DFT results

We ran PBEsol on Ba$_{2}$HfSe$_{4}$ in P2$_{1}$/m ([100], [010] shear strain component = +1.12%) and found that its electron effective mass m* is 0.63 m_e.

We ran GFN1-xTB (tight binding) on Sn$_{8}$Ge$_{7}$Si in P3m1 (under biaxial strain of +1.5% in the (11-20) plane) and found that its E(ε) − E(0) is 3.152 meV per atom and its average in-plane stress (tensile positive) is 1.302 GPa.

We ran BEEF-vdW on Hf$_{6}$P$_{3}$Se$_{4}$S$_{2}$ in C2/m and found that its atomic volume is 22.7 A^3/atom.

We ran PBEsol on Zn$_{7}$S$_{5}$SeTe in R3m and found that its E$_{f}$ is -0.69 eV atom⁻¹.

We ran PET-MAD-S 1.6 (machine-learned potential) on MgCu$_{2}$F$_{8}$ in I422 and found that its elastic modulus C$_{44}$ is 24.59 GPa and its Poisson's ratio ν$_{H}$ in the Hill approximation is 0.330.

We ran r2SCAN on CuRhF6 in P-3 (remark: doubtful: the run may have ended in a false, metastable or unconverged electronic or spin state) and found that its maximum site-projected spin moment is 0.945 Bohr magnetons and its total-energy difference E − E(ordered R-3) is 69.06 meV per atom.

We ran MACE-MPA-0 (machine-learned potential) on Sr2CuFeO3S in P4/nmm and found that its atomic volume is 15.4 A^3/atom.

We ran PET-OMat-S (machine-learned potential) on HfFeCo$_{4}$ in F-43m (remark: without LO-TO splitting) and found that its highest optical phonon frequency at Γ is 347 cm^-1.